Simulation summary

We ran GGA-PBEsol on the (11-20) surface of RbCoBiCl6 (P312) (10.0 Å film) and found that its ionization potential is 5.35 eV.